First-principles data

formula, system, functional, mean length of its Zn-O bonds to the surface before the kick [Å], q_Bader of the kicked Zn (before the kick) [e], pre-recoil average Bader net charge of the oxygen atoms bonded to it [e]
"hydroxylated wurtzite ZnO(0001), with 5.6 bridging OH per nm²", "recoil ejection of Zn from the surface, outward normal impulse on the zinc atom, bound to the surface via 4 oxygen neighbors and recessed 2.37 Å from the highest atom, 1.08 nm² simulation cell at 0 K", r²SCAN, 1.98, 1.27, -1.28